DFT results

one H2O molecule on free-standing graphene with a six-atom hole (one ring), dissociated and chemisorbed
functional: r2SCAN+rVV10
remark: one such state, which may not be the lowest
vertical distance from the center of mass (COM) to the sheet's midplane: 0.00 angstrom
lateral distance of the center of mass from the defect center: 1.48 angstrom
Bader charge of the molecule's atoms together: -0.81 e
minimum H(molecule)–C(membrane) separation: 1.09 angstrom
minimum O(molecule)–C(membrane) separation: 1.47 angstrom
longest O-H distance between the molecule's formerly bonded atoms: 2.507 Å

one H₂O molecule on a suspended 1H-MoS₂ monolayer with a nanopore of one ring, three Mo and three S columns missing, at the transition state for passing through
functional: r2SCAN+rVV10
remark: the gas bonds to the opening on its way, and may stay there; the molecule can also react with the sheet
vertical distance from the center of mass (COM) to the sheet's midplane: 0.01 angstrom
lateral distance of the center of mass from the defect center: 1.50 angstrom
acute angle between the line from the molecule's O to the mean of its H and the sheet's normal: 89 degrees
molecular Bader charge: 0.03 e
minimum O(molecule)–Mo(membrane) separation: 2.10 angstrom
r_max(O–H) of the molecule: 0.977 angstrom

one CO₂ molecule on free-standing monolayer h-BN, 13-atom hole (three rings about one B), 9 rim atoms each with one H, at the transition state for passing through
functional: r2SCAN+rVV10
vertical distance from the center of mass (COM) to the sheet's midplane: 0.09 angstrom
lateral distance of the center of mass from the defect center: 0.23 angstrom
acute angle of the molecular axis to the layer normal: 30 deg
molecular Bader charge: -0.01 e
minimum O(molecule)–H(membrane) separation: 2.38 angstrom
minimum C(molecule)–H(membrane) separation: 2.84 angstrom